Computed values

| Crystal | System | Functional | Remark | Result |
|---|---|---|---|---|
| bare NiAl(110) | ordered monolayer of the phosphonic acid C7H9O3P (R-PO(OH)2 → RPO3H* + ½ H2, R = benzyl), 4.33 molecules per nm², 2 per cell | rev-vdW-DF2 | this kind of calculation missed its lab check; such changes were mostly too negative | Φ_coated − Φ_uncoated -1.66 eV |
| clean (100) facet of MgO | ordered monolayer of the amine C12H27N (R-NH2 → RNH2*, R = dodecyl), 2-molecule cell, 3.25 molecules/nm² | rev-vdW-DF2 | this kind of calculation missed its lab check; such changes were mostly too negative | work function shift ΔΦ on coating (vacuum-level step, excluding band bending) -1.38 eV |
| fully OH-capped 4H-SiC(0001) surface, one OH per topmost Si | ordered monolayer of the silanetriol C11H24O3Si (O-H* + R-Si(OH)3 → O-Si(OH)2R* + H2O, R = undec-10-enyl), 2-molecule cell, 4.88 molecules/nm² | BEEF-vdW on rev-vdW-DF2 geometries | this kind of calculation missed its lab check; on the hexagonally stacked one of this polytype's two terraces; such changes were mostly too negative; the silanes aren't cross-linked; the uncoated slab has two close forms, which differ in work function | work function shift ΔΦ on coating (vacuum-level step, excluding band bending) 0.26 eV |
| theta-TaN(0001) terminated by Ta | ordered monolayer of the amine C6H7N (R-NH2 → RNH2*, R = phenyl), 2-molecule cell, 4.48 molecules/nm² | r²SCAN+rVV10 on rev-vdW-DF2 geometries | this kind of calculation missed its lab check; such changes were mostly too negative; a ring has leant over, and binds through its carbons | Φ_coated − Φ_uncoated -2.51 eV |
| bare RuAl(110) | ordered monolayer of the sulfonic acid C6H6O3S (R-SO3H → RSO3* + ½ H2, R = phenyl), 3.99 molecules per nm², 2 per cell | BEEF-vdW on rev-vdW-DF2 geometries | this kind of calculation missed its lab check; r2SCAN+rVV10's magnetism here may be an artefact; such changes were mostly too negative | Φ_coated − Φ_uncoated -2.32 eV |
| Si(111), with one OH on each top Si atom | ordered monolayer of the silanetriol C8H20O3Si (O-H* + R-Si(OH)3 → O-Si(OH)2R* + H2O, R = octyl), 2-molecule cell, 3.91 molecules/nm² | BEEF-vdW on rev-vdW-DF2 geometries | this kind of calculation missed its lab check; such changes were mostly too negative; the silanes aren't cross-linked | work function shift ΔΦ on coating (vacuum-level step, excluding band bending) 0.52 eV |
| H-terminated Ge(111) (one H per surface Ge atom) | ordered monolayer of the alkyne C6H10 (Ge-H* + R-C≡CH → Ge-CH=CHR*, R = butyl), 2-molecule cell, 4.81 molecules/nm² | optB88-vdW on rev-vdW-DF2 geometries | this kind of calculation missed its lab check; such changes were mostly too negative | work function shift ΔΦ on coating (vacuum-level step, excluding band bending) -1.08 eV |
| adsorbate-free α-Al2O3(1-102) | ordered monolayer of the sulfonic acid C4H10O3S (R-SO3H → RSO3* + H*, R = butyl, H* on a surface anion), 1-molecule cell, 4.11 molecules/nm² | BEEF-vdW on rev-vdW-DF2 geometries | this kind of calculation missed its lab check; such changes were mostly too negative | work function shift ΔΦ on coating (vacuum-level step, excluding band bending) -1.06 eV |
| clean Ni(111) | ordered monolayer of the amine C10H6F17N (R-NH2 → RNH2*, R = 1H,1H,2H,2H-perfluorodecyl), 1-molecule cell, 3.21 molecules/nm² | rev-vdW-DF2 | this kind of calculation missed its lab check; such changes were mostly too negative | Φ_coated − Φ_uncoated -1.42 eV |
| pristine (10-10) surface of wurtzite ZnO | ordered monolayer of the carboxylic acid C12H22O2 (R-COOH → RCOO* + H*, R = undec-10-enyl, H* on a surface anion), 1-molecule cell, 2.98 molecules/nm² | BEEF-vdW on rev-vdW-DF2 geometries | this kind of calculation missed its lab check; such changes were mostly too negative | work function shift ΔΦ on coating (vacuum-level step, excluding band bending) -0.46 eV |
| bare monoclinic ZrO2(001) | ordered monolayer of the sulfonic acid C10H5F17O3S (R-SO3H → RSO3* + H*, R = 1H,1H,2H,2H-perfluorodecyl, H* on a surface anion), 2.48 molecules per nm², 2 per cell | BEEF-vdW on rev-vdW-DF2 geometries | this kind of calculation missed its lab check; such changes were mostly too negative; the surface may rebuild to a lower form; includes a rearrangement of the surface | work function shift ΔΦ on coating (vacuum-level step, excluding band bending) -0.15 eV |
| bare AlN(10-10) | ordered monolayer of the carboxylic acid C8H8O2 (R-COOH → RCOO* + H*, R = benzyl, H* on a surface anion), 3.24 molecules per nm², 1 per cell | BEEF-vdW on rev-vdW-DF2 geometries | this kind of calculation missed its lab check; such changes were mostly too negative | work function shift ΔΦ on coating (vacuum-level step, excluding band bending) -1.25 eV |